First-principles data

* Ag2Au2Zn5 (space group C2/m): DFT (r2SCAN) DOS at E_F with SOC 0.24 per eV per atom
* CdGa2Po4 (space group I-4): r2SCAN+rVV10 DOS at E_F with SOC 0.002 per eV per atom
* Y8Ge5Te (space group I-4): DFT (r2SCAN) DOS at E_F with SOC 0.55 per eV per atom
* HfVAs (space group Pnma): DFT (r2SCAN) DOS at E_F with SOC 0.37 per eV per atom
* Mg3Ir3Ga2 (space group Immm): DFT (r2SCAN) DOS at E_F with SOC 0.31 per eV per atom
* Ce2UN3 (space group Immm): DFT (r2SCAN) DOS at E_F with SOC 0.63 per eV per atom
* Ag2TeO4 (space group C2/m): DFT (r2SCAN) DOS at E_F with SOC 0.06 per eV per atom
* La4SbAs2P (space group P2/m): r2SCAN+rVV10 DOS at E_F with SOC 0.04 per eV per atom
* Ag3AuIn2 (space group Cmmm): DFT (r2SCAN) DOS at E_F with SOC 0.30 per eV per atom
* SrMgAu2 (space group R-3m): DFT (r2SCAN) DOS at E_F with SOC 0.45 per eV per atom
* Rh4Pt4Sb (space group I4/mmm): DFT (r2SCAN) DOS at E_F with SOC 0.98 per eV per atom
* LaScPt2Si2 (space group P-3m1): DFT (r2SCAN) DOS at E_F with SOC 0.34 per eV per atom, cohesive energy with SOC 5.82 eV/atom
* MgAu6Ge (space group I4/mmm): DFT (r2SCAN) DOS at E_F with SOC 0.33 per eV per atom
* CaLa2ScBi4 (space group P2/m): r2SCAN+rVV10 DOS at E_F with SOC 0.40 per eV per atom
* V4FePt5 (space group P4/mmm): DFT (r2SCAN) DOS at E_F with SOC 0.56 per eV per atom, cohesive energy with SOC 5.45 eV/atom
* NiPdTe3 (space group Pm): DFT (r2SCAN) DOS at E_F with SOC 0.48 per eV per atom
* Y6Si2Te3S (space group C2/m): r2SCAN+rVV10 DOS at E_F with SOC 0.33 per eV per atom
* RhPdSb (space group P4/nmm): DFT (r2SCAN) DOS at E_F with SOC 0.17 per eV per atom
* La5Au4Zn (space group P4/mmm): DFT (r2SCAN) DOS at E_F with SOC 0.76 per eV per atom
* CaCoIrSi2 (space group I-4m2): DFT (r2SCAN) DOS at E_F with SOC 0.30 per eV per atom, cohesive energy with SOC 5.26 eV/atom
* TlCu4F7 (space group Immm): r2SCAN+U DOS at E_F with SOC 0.38 per eV per atom
* HfGeSi (space group Cmcm): DFT (r2SCAN) DOS at E_F with SOC 0.24 per eV per atom
* Pt9InSn2 (space group P4/mmm): DFT (r2SCAN) DOS at E_F with SOC 0.44 per eV per atom
* HfPtCuGa (space group F-43m): DFT (r2SCAN) DOS at E_F with SOC 0.29 per eV per atom